First-principles data

Q: What does PBEsol give for Ru substituting for Os in O6 Os2 Rb1 [No. 141] (1 in 8)?
A: The unit-cell parameter a is 7.167 Å, the c-axis length is 10.13 Å, the mean distance between the dopant and its 6 nearest neighbours is 1.921 Å and the ΔV_atom/V_atom is -0.354 %.

Q: What does PBEsol give for Cd substituting for In in F4 In1 Na1 [No. 166] (1 in 4)?
A: The unit-cell parameter a is 3.833 Å, the c-axis length is 18.13 Å, the mean distance between the dopant and its 8 nearest neighbours is 2.276 Å and the ΔV_atom/V_atom is 0.083 %.